Simulation summary

| Compound | Symmetry | System | Functional | Remark | Result | experimental value |
|---|---|---|---|---|---|---|
| ferroelectric orthorhombic hafnia | - | Hf-site Y neighboring O-site F, ground-state configuration in each charge state | HSE06 | not checked against measurements | relaxation volume (charge 0) 6.6 Å³; slope of the formation energy with tensile biaxial strain in the (001) plane (charge 0) -116 meV/%; slope of the formation energy with tensile strain under uniaxial stress along [100] (charge 0) -37 meV/% | - |
| SiHI2 adsorbed on the Ru/Si-terminated (110) facet of RuSi with CsCl-type structure at an I precoverage of 5.1 per nm² | - | surface cell area 0.97 nm² | rev-vdW-DF2 | - | net Bader charge on the adsorbate 0.11 e; work function change on adsorption -0.06 eV; highest harmonic wavenumber of the adsorbate 1584 cm-1 | - |
| GaAs (110) surface, otherwise clean | - | reaction H* + H* → H2(g) (recombinative desorption) at two top atoms that face each other across a trough (Ga-H and As-H), 1.35 nm² surface cell | r2SCAN+rVV10 | - | zero-point correction to the activation barrier -0.10 eV; zero-point correction to the reaction energy (to the separated products) -0.11 eV | - |
| monoclinic ZrO2 | P21/c | Ti on Zr's site, charge -1, spin 1/2, about C1 symmetry, nucleus: O with 2 Zr at 2.04 to 2.06 Å and 1 Ti at 2.06 Å, 2.06 Å from the atom with the most spin | r2SCAN on HSE06 geometries | in a test radical the isotropic part was over 25% off the all-electron value | isotropic ¹⁷O hyperfine coupling a 2.79 MHz; axial ¹⁷O hyperfine coupling b (A∥ = a + 2b) -1.20 MHz | - |
| amorphous Si2N2O with 1.7 NH2/nm², 3.4 OH/nm² and 3.4 NH/nm², after uptake of 0.8 HF/nm² | - | removal of one surface atom as NH3(g), 1.18 nm² surface cell | rev-vdW-DF2//r2SCAN+rVV10 | not checked against measurements; a rebuilt layer, which a real surface needn't reach; an upper bound; one patch of a glass that a learned potential made; the starting surface has a lower form | removal energy (at the easiest site found, with any ligands taken from the surface) 4.21 eV | - |
| SiO2 on (110) silicon | - | Si atom (bonded to 1 F at 1.57 Å and 3 O at 1.58 to 1.61 Å; bonded to the added F; 4.3 Å into the amorphous SiO2 from the interface) at a Si dangling bond (backed by three O) with added F (charge 0; 4.6 Å into the amorphous SiO2 from the interface) in a stack | PBEsol ΔSCF on HSE06 geometries | atoms' shifts narrowly missed their lab check; one small model of the interface; the frozen core made Si's shifts 12% too large in test molecules; includes this model's interface dipole | core-level Si 2p binding-energy shift (relative to the mean line inside the Si without the defect) 3.74 eV; initial-state part of the Si 2p shift (relative to the mean line inside the Si without the defect) 1.28 eV; final-state (screening) part of the Si 2p shift (relative to the mean line inside the Si without the defect) 2.46 eV | - |
| CoCl2(ad) → CoCl(ad) + Cl(ad) on Al/Co-terminated CoAl(110) precovered with CH3 at 6.6 × 10¹⁴ cm⁻² | - | surface cell area 0.91 nm² | RPBE//rev-vdW-DF2 | - | reverse activation barrier from the separately adsorbed products 0.42 eV; energy of the transition state relative to the gas-phase reactant 0.07 eV | - |
| amorphous Si3N4 with 4.3 NH2 and 4.3 NH per nm² | - | band of the antisymmetric N-H stretch of NH2 bonded to Si (the higher in wavenumber of 2 such; one mode per cell) at the reacting site before the step N-H* + SiMe3(NMe2) → N-SiMe3* + HNMe2, 1.2 nm² cell | r2SCAN+rVV10 | one small patch, and a learned potential made the glass | mean length of the stretching bonds 1.011 Å; Cartesian force constant between the bond's two atoms (along the bond) 41.9 eV/Å² | - |
| W (tungsten) | Im-3m | (833) surface plane, vicinal to (211), no surface reconstruction | r2SCAN+rVV10 on rescaled PBEsol geometries | not checked against measurements | surface energy 4.31 J/m2 | W (Im-3m): mean surface energy = 2.8 J/m² (crystal-vapor) |
| amorphous 5:1:3 indium-gallium-zinc oxide | - | O atom (neighbours Zn at 1.98 Å (which has 4 O), In at 2.19 Å (5 O), In at 2.30 Å (4 O), In at 2.34 Å (6 O); 3.65 Å from the defect) at an O vacancy (charge 0; the missing O was bonded to 2 In and 2 Zn; nearest metals Zn at 1.5 Å, In at 1.9 Å, In at 2.0 Å, Zn at 2.9 Å and Zn at 3.5 Å) | r2SCAN ΔSCF | not checked against measurements; a learned potential made the glass; the structure isn't a minimum in HSE06 | core-level O 1s binding-energy shift (relative to its element's mean in the defect-free film) -0.23 eV | - |
| H/diamond(111) | - | reaction SiH3(g) + H* → SiH4(g) (abstraction by a radical) at a surface C atom, 0.88 nm² surface cell | HSE06-D3(BJ)//r2SCAN+rVV10 with a ωB97M-V cluster correction | not checked against measurements | adsorption energy before reaction (negative if bound) -0.20 eV; reaction energy (from the separated reactants to the separated products) 0.44 eV; reaction energy (from the separated reactants to the adsorbed products, before desorption) 0.28 eV; desorption energy of the gaseous product 0.17 eV | - |
| NbOClI monolayer, NbOI2 structure type, alternately Cl- and I-bridged, dimerized across Cl | - | lowest form kept from a search in a 1×2 cell, on the polar form's lattice, space group Pm | r2SCAN+rVV10 | not checked against measurements; only roughly relaxed, and may have returned to the polar or another known form | energy relative to the polar form 2 meV per 8-atom cell; magnitude of the electrostatic potential step across it 0.00 V; thickness between its outer atomic planes 3.92 Å | - |
| O3 adsorbed on Ir(111) precovered with 2.9 CH2CHCH2 per nm² | - | 1.03 nm² cell | optB88-vdW//rev-vdW-DF2 | the same calculation in rev-vdW-DF2 missed its lab check on clean surfaces; an adsorbed state may be short-lived; it may split as it lands | adsorption energy (negative if bound) -3.01 eV | - |
| hydroxylated α-Al2O3(0001), with 15.3 bridging OH per nm² | - | reaction O-H* + Mg(EtCp)2 → O-Mg(EtCp)* + EtCpH (first ligand exchange), 1.37 nm² supercell | rev-vdW-DF2//r2SCAN+rVV10 | r2SCAN+rVV10 missed its lab check on barriers | activation barrier (from the adsorbed state) 0.89 eV; transition-state energy (relative to the separated reactants) -0.51 eV; reverse barrier (from the adsorbed products) 1.40 eV; overall barrier (largest rise from any state to a later one, desorption included) 0.89 eV | - |
| ordered Hf0.5Zr0.5O2 | Pc | Hf-site Sc neighboring O-site C, polar orthorhombic phase, Hf and Zr in alternate (001) planes, charge 0, spin 1/2, on the O site with 2 Hf and 1 Zr at a mean 2.11 Å, about C1 symmetry, nucleus: O with 2 Hf at 2.13 to 2.18 Å and 2 Zr at 2.16 to 2.28 Å, 4.39 Å from the atom with the most spin | HSE06 | this charge is never the stable one | net p spin on the atom (in its PAW sphere) 0.015 electrons | - |
| reaction Mo(CH2CHCH2)Cp(CO)2* + O* → Mo(CH2CHCH2)Cp(CO)* + CO2* on Mo(111) | - | - | RPBE//rev-vdW-DF2 | this method puts whole depositions too far uphill; an adsorbate's ring lies on the surface, and has nearly left its metal | reaction energy (each species adsorbed separately) -0.13 eV | - |
| W(NtBu)2(NMe2)2 adsorbed on fluorinated bixbyite In2O3(111), with 3.4 bridging F per nm² | - | coverage 0.56 per nm², intact | r2SCAN+rVV10 | a bond of the surface opens | deformation energy of the surface 1.65 eV; deformation energy of the adsorbate 2.24 eV; interaction energy of the deformed adsorbate and surface -6.32 eV; nonlocal dispersion term of the adsorption energy -1.29 eV | - |
| CH3CH2I adsorbed on Ru(0001) precovered with 1.3 dmbd per nm² | - | 1.59 nm² cell, dmbd: 2,3-dimethylbutadiene | optB88-vdW//rev-vdW-DF2 | the same calculation in rev-vdW-DF2 missed its lab check on clean surfaces; the clean surface's cell may differ in width | change in adsorption energy from the clean surface (positive if weaker) 0.11 eV | - |
| aqueous half-reaction [Ni(HO2)(H2O)5]²⁺ + e⁻ ⇌ [Ni(HO2)(H2O)5]⁺ | - | ligand, in any protonation state: peroxide | r2SCAN-D4/SMD//B3LYP-D4 with 12 explicit outer waters | the method's mean absolute error on like measurements is 0.30 V; a ligand is largely a radical, so the oxidation state is only formal | standard reduction potential vs SHE 1.05 V | - |
| amorphous In-Ga-Zn oxide (In:Ga:Zn = 1:4:1) | - | O atom (bonded to 3 Ga at 1.80 to 2.03 Å), defect-free, quenched sample 6 | r2SCAN | such values missed their lab check; a learned potential made the glass | quadrupole coupling C_Q of ¹⁷O 4.88 MHz; field-gradient asymmetry η 0.46 | - |
| the aqueous cleavage of the Si-O bond of Si(OSiH3)2(OH)-OH (a cluster model of SiO2) by HF2⁻ with NH4⁺ | - | 3 further explicit waters, etchant at 1 mol/L, its parts already together, associative path | r2SCAN-D4/SMD//B3LYP-D4 | this method missed its lab check | Gibbs energy of the reactant complex relative to the separated reactants (25 °C) 4.4 kJ/mol; Gibbs energy of the first transition state relative to the separated reactants (Si-F forms, 25 °C) 43.1 kJ/mol; Gibbs energy of the first intermediate relative to the separated reactants (adduct, 25 °C) 28.9 kJ/mol; Gibbs energy of the second transition state relative to the separated reactants (H transfer, 25 °C) 46.9 kJ/mol; Gibbs energy of the second intermediate relative to the separated reactants (adduct, 25 °C) 22.8 kJ/mol; Gibbs energy of the third intermediate relative to the separated reactants (adduct, 25 °C) 25.3 kJ/mol | - |
| W substituting for Ti at the head-to-tail 90° (101) domain wall in tetragonal PbTiO3 | - | +2 charge state, defect on the (0.5, 0.5, 0.5) site of the nonpolar parent phase's unit cell, one defect for every 89 Å² of wall | PBEsol on r2SCAN+rVV10 geometries | not checked against measurements; the periodic cell distorts the wall's potential step; uncorrected for its images' field, which can attract the wall; a lower bound | highest overall climb for the wall to pass the defect (easier direction) 0.152 eV; highest overall climb for the wall to pass the defect (harder direction) 0.238 eV | - |
| (110) MgF2 surface | - | ligand transfer F* + Ga(CH3)3 → CH3* + GaF(CH3)2, which hands CH3 to a top Mg atom (originally bonded to 5 F), 1.58 nm² surface cell | rev-vdW-DF2//r2SCAN+rVV10 | not checked against measurements | adsorption energy before reaction (negative if bound) -0.76 eV | - |
| GaN (gallium nitride) | - | Ga-site Sc neighboring Ga-site Li, charge -2, Cs symmetry, local vibrational mode: the 5th highest of 9, mostly of atoms other than the defect's Li, in a phonon gap | r2SCAN | - | share of the mode's kinetic energy (on an N 2.03 Å from the defect's Li) 0.42; share of the mode's kinetic energy (on an N 2.05 Å from the defect's Li) 0.10; share of the mode's kinetic energy (on the defect's Li) 0.09; share of the mode's kinetic energy (on an N 2.01 Å from the defect's Li, the higher in share of 2 such) 0.07; share of the mode's kinetic energy (on an N 2.01 Å from the defect's Li, the lower in share of 2 such) 0.06; share of the mode's kinetic energy (on a nearby Sc) 0.05 | - |
| amorphous oxide of Ga and Zn in the atomic ratio 1:1 | - | Zn atom (neighbours O at 1.91, 1.92, 1.99 and 2.13 Å; nearest metal Zn at 2.77 Å; 3.87 Å from the defect) at an O vacancy (charge +2; the missing O was bonded to 3 Ga; nearest metals Ga at 1.8 Å, Ga at 2.2 Å, Ga at 2.5 Å, Zn at 2.9 Å and Zn at 3.8 Å) | LAK ΔSCF on r2SCAN geometries | not checked against measurements; a learned potential made the glass; includes a lasting rearrangement of the glass; without the cell's charged background, about 0.2 eV higher per unit of positive charge | core-level Zn 2p binding-energy shift (relative to its element's mean in the defect-free film) 0.30 eV | - |
| clean Si(001)-2×1 | - | reaction PH2C(CH3)3(g) → PHC(CH3)3* + H* (dissociative adsorption) at facing atoms of two dimer rows (bare Si and bare Si), 2.36 nm² cell | transition-state theory on rev-vdW-DF2//r2SCAN+rVV10 | r2SCAN+rVV10 missed its lab check on barriers; a state with two lone dangling bonds may have a lower, spin-polarized form | log10 of the rate constant of crossing the barrier in s⁻¹ (from the adsorbed state, 400 °C) 10.3; log10 of the rate constant of crossing the barrier in s⁻¹ (from the adsorbed state, 600 °C) 10.9; log10 of the rate constant of crossing the barrier in s⁻¹ (from the adsorbed state, 800 °C) 11.3; log10 of the rate constant of crossing the barrier in s⁻¹ (from the adsorbed state, 1000 °C) 11.6 | - |
| La,Nb-codoped polar orthorhombic HfO2 (Pca2₁) with 6.25% La and 6.25% Nb on the cation sites | - | film orientation (001), biaxial strain +2%, one Hf28La2Nb2O64 SQS, switching path: uniform, polar ↔ spacer layer swap | LDA | the same calculation in r2SCAN+rVV10 missed its lab check; real films switch at far lower fields | intrinsic coercive field from the path's steepest slope (forward) 29.0 MV/cm; intrinsic coercive field from the path's steepest slope (backward) 26.9 MV/cm | - |
| amorphous oxide of Ga and Zn in the atomic ratio 5:1 | - | O atom (neighbours Ga at 1.81 Å (which has 4 O), Ga at 1.82 Å (4 O), Zn at 2.07 Å (4 O); 3.41 Å from the defect) at an O vacancy (charge 0; the missing O was bonded to 2 Ga and 1 Zn; nearest metals Ga at 1.2 Å, Ga at 1.6 Å, Zn at 2.5 Å, Ga at 3.1 Å and Ga at 3.3 Å), convolved with a 1 eV broadening function, energies calibrated on the observed peak of ZnO | r2SCAN with a full core hole | not checked against measurements; a learned potential made the glass | peak cross-section of the O K-edge absorption (the only peak) 1.13 Mb | - |
| the aqueous cleavage of the Si-O bond of Si(OSiH3)(OH)2-OSiH3 (a cluster model of SiO2) by water | - | no further explicit waters, etchant at 1 mol/L, an alternative to the lowest path found, associative path | DLPNO-CCSD(T)/CBS//B3LYP-D4 plus ωB97M-V/SMD solvation | this method missed its lab check | Gibbs energy barrier at 25 °C (largest rise from the reactants or any minimum reached first) 154.4 kJ/mol | - |
| HfSiO4 (hafnium silicate) | I41/amd | Si antisite on the Hf site neighboring Si-site B, charge state -1, Cs symmetry | r2SCAN | - | mean distance from B to 2 O neighbours (for the defect's B, 96-site cell, one k-point) 1.447 Å; net spin moment 0 μB | - |
| transition state in the aqueous cleavage of the Ge-Ge bond of GeH2(OH)-GeH3 (a cluster model of germanium) by HF with H3O⁺ | - | 3 further explicit waters, etchant at 1 mol/L, its parts already together, direct path with no adduct; at this point: Ge-F forms, Ge-Ge breaks and 3 H transfers | B3LYP-D4/C-PCM | - | Ge-Ge distance (bond to the leaving group) 3.240 Å; magnitude of the imaginary frequency 76 cm-1; Ge-F distance (forming bond) 1.831 Å; angle between the forming bond and the bond to the leaving group 170 degrees | - |
| InGaZnO4 (IGZO) | P2/m | F interstitial neighboring Ga-site Si, cation-ordered structure, total magnetic moment 1 μB for q = +1 and 0 μB for q = 0, metastable configuration at q = 0 | r2SCAN | the same atoms are lower as another defect; one charge would lose its carrier to a band | mass-weighted displacement ΔQ between the charge states (+1/0) 7.60 amu^½ Å; largest displacement of an atom between the charge states (+1/0) 0.78 Å | - |